Cs2ZrBr5Cl (space group Cm) was studied in r²SCAN, where its mean Cl NN distance equals 2.460 Å and its mean Br NN distance equals 2.642 Å.

Within r²SCAN, Li$_3$H$_3$I$_2$ClBr$_3$ (space group #8) is found to have a mean Cl NN distance of 1.297 Å and a mean I NN distance of 1.643 Å.

BaHCl2 (space group P2/m) was studied in r²SCAN, where its mean Cl NN distance equals 2.941 Å.

Within r²SCAN, RaSnCl$_3$F$_3$ (space group #1) is found to have a mean Cl NN distance of 2.424 Å.

CsBeBrCl$_2$ (space group #9) was studied in r²SCAN, where its mean Cl NN distance equals 2.019 Å and its mean Br NN distance equals 2.166 Å.

Rb2Be2Br5Cl (space group Cm) was studied in r²SCAN, where its mean Cl NN distance equals 2.051 Å and its mean Br NN distance equals 2.168 Å.

Within r²SCAN+D3(BJ), AgAuCl4 (space group C2/c) is found to have a mean Cl NN distance of 2.308 Å.

TlGaCl$_3$F$_3$ (space group #1) was studied in r²SCAN, where its mean Cl NN distance equals 2.429 Å.

Within r²SCAN, Cs$_2$ZnCl$_2$F$_3$ (space group #65) is found to have a mean Cl NN distance of 2.531 Å.

Cs$_2$SnBr$_2$Cl$_2$I$_2$ (space group #69) was studied in r²SCAN, where its mean Cl NN distance equals 2.481 Å.